Simulation summary

We ran DFT (LDA) on the (110) surface of TiMo (space group C2/m) (3.9 Å film) and found that its density of states within about 0.2 eV of the Fermi energy is 0.899 states/eV per atom.
When a (010)-oriented surface of TaNbAsP (space group Imm2) (slab thickness = 8.5 Å) is calculated with DFT (PBE), the density of states within about 0.2 eV of the Fermi energy is 0.737 states/eV per atom.
When vacancy-ordered double perovskite cesium hexachlorotungstate(IV) is calculated with DFT (r2SCAN) (remark: doubtful: the average over energy may be far from the value at the Fermi level itself, and can even change the other way), the density of states within about 0.2 eV of the Fermi energy is 1.486 states/eV per atom.
When a (11-20)-oriented surface of RuWN2 (space group P3m1) (slab thickness = 7.1 Å) is calculated with DFT (LDA), the density of states within about 0.2 eV of the Fermi energy is 0.570 states/eV per atom.
When the (100) surface of HfCoNiSi2 (space group P4/nmm) (7.4 Å film) is calculated with DFT (PBEsol), the density of states within about 0.2 eV of the Fermi energy is 0.796 states/eV per atom.
When the (100) surface of In2GaNSb2 (space group I-4m2) (4.1 Å film) is calculated with DFT (PBEsol) (remark: doubtful), the density of states within about 0.2 eV of the Fermi energy is 0.093 states/eV per atom.
When a (100)-oriented surface of TiRuO4 (space group Cmmm) (slab thickness = 9.7 Å) is calculated with WC, the density of states within about 0.2 eV of the Fermi energy is 0.768 states/eV per atom.
When a (0001) film of ScCd3 (about 7 Å thick, with Zn for the outermost Cd) is calculated with DFT (PBE) (remark: doubtful), the density of states within about 0.2 eV of the Fermi energy is 0.700 states/eV per atom.
When a (110)-oriented surface of WAs (space group I4_1md) (slab thickness = 5.9 Å) is calculated with DFT (PBEsol), the density of states within about 0.2 eV of the Fermi energy is 0.619 states/eV per atom.
When a (001)-oriented surface of FeCrSi2 (space group P2_1) (slab thickness = 4.5 Å) is calculated with DFT (PBEsol), the density of states within about 0.2 eV of the Fermi energy is 1.015 states/eV per atom, the degree of spin polarisation around E_F is 11.96 % and the max. atomic spin moment m_s is 1.423 μ_B.
We ran DFT (PBEsol) on the (101) surface of CoNiSi4 (space group P4/mmm) (12.3 Å film) and found that its density of states within about 0.2 eV of the Fermi energy is 0.260 states/eV per atom.
We ran PW91 on a (110)-oriented surface of B2 HfCo (space group Pm-3m) (slab thickness = 11.2 Å) and found that its density of states within about 0.2 eV of the Fermi energy is 0.687 states/eV per atom and its max. atomic spin moment m_s is 0.775 μ_B.
We ran DFT (PBEsol) on the (111) surface of L12 TiNi3 (space group Pm-3m) (6.2 Å film) and found that its density of states within about 0.2 eV of the Fermi energy is 0.948 states/eV per atom.
We ran PW91 on a (0001) slab of Re3Ni (around 9 Å in thickness) and found that its density of states within about 0.2 eV of the Fermi energy is 0.655 states/eV per atom.
We ran DFT (PBE) on the (110) surface of B2 PdAl (space group Pm-3m) (12.9 Å film) and found that its density of states within about 0.2 eV of the Fermi energy is 0.346 states/eV per atom.
We ran DFT (PBEsol) on Sb2POCl (space group P4/nmm) and found that its density of states within about 0.2 eV of the Fermi energy is 0.184 states/eV per atom.
When a (100)-oriented surface of Pd4GeSi (space group C2/m) (slab thickness = 13.2 Å) is calculated with DFT (PBEsol), the density of states within about 0.2 eV of the Fermi energy is 0.279 states/eV per atom.
We ran DFT (r2SCAN) on a (100)-oriented surface of LaPd2As2 (space group I4/mmm) (slab thickness = 6.5 Å) and found that its density of states within about 0.2 eV of the Fermi energy is 0.442 states/eV per atom.
When a (100)-oriented surface of MnRuP2 (space group Pmn2_1) (slab thickness = 4.4 Å) is calculated with DFT (PBEsol) (remark: doubtful), the density of states within about 0.2 eV of the Fermi energy is 1.118 states/eV per atom.
When a (11-20)-oriented surface of La2SbBi (space group R-3m) (slab thickness = 6.9 Å) is calculated with DFT (PBEsol), the density of states within about 0.2 eV of the Fermi energy is 0.537 states/eV per atom.
When a (100)-oriented surface of Hf3Zr2TiN6 (space group C2/m) (slab thickness = 14.2 Å) is calculated with DFT (PBE), the density of states within about 0.2 eV of the Fermi energy is 0.446 states/eV per atom.
We ran DFT (PBE) on CoPdNi (space group P3m1) and found that its density of states within about 0.2 eV of the Fermi energy is 1.191 states/eV per atom, its Fermi velocity averaged over the Fermi surface is 3.081 10⁵ m/s, its degree of spin polarisation around E_F is -71.64 % and its max. atomic spin moment m_s is 1.814 μ_B.
When the (110) surface of CoTi (space group Pm-3m) (8.3 Å film) is calculated with RPBE (remark: doubtful), the density of states within about 0.2 eV of the Fermi energy is 0.855 states/eV per atom.
When the (11-20) surface of Zr3NbC4 (space group R-3m) (6.6 Å film) is calculated with DFT (LDA), the density of states within about 0.2 eV of the Fermi energy is 0.376 states/eV per atom.
We ran rVV10 on a (010)-oriented surface of TiVSi4 (space group Amm2) (slab thickness = 8.6 Å) and found that its density of states within about 0.2 eV of the Fermi energy is 0.565 states/eV per atom.
We ran DFT (r2SCAN) on ZrSeTe (space group P3m1) and found that its density of states within about 0.2 eV of the Fermi energy is 0.184 states/eV per atom and its Fermi velocity averaged over the Fermi surface is 3.949 10⁵ m/s.
We ran DFT (r2SCAN) on a (100)-oriented surface of KHg2 (space group Imma) (slab thickness = 7.6 Å) and found that its density of states within about 0.2 eV of the Fermi energy is 0.433 states/eV per atom.
We ran r2SCAN+rVV10 on a (11-20)-oriented surface of TiWC2 (space group R-3m) (slab thickness = 9.1 Å) and found that its density of states within about 0.2 eV of the Fermi energy is 0.330 states/eV per atom.
We ran DFT (PBE) on a (110)-oriented surface of TiRu2Al (space group P4/mmm) (slab thickness = 6.4 Å) and found that its density of states within about 0.2 eV of the Fermi energy is 0.856 states/eV per atom.
We ran PBE+D3(BJ) on zinc blende gallium bismide (space group F-43m) and found that its density of states within about 0.2 eV of the Fermi energy is 0.102 states/eV per atom.
We ran DFT (PBEsol) on the (100) surface of C54 TiSi2 (space group Fddd) (3.6 Å film) and found that its density of states within about 0.2 eV of the Fermi energy is 0.642 states/eV per atom.
When AuCuSb (space group Pmm2) is calculated with DFT (LDA), the density of states within about 0.2 eV of the Fermi energy is 0.366 states/eV per atom.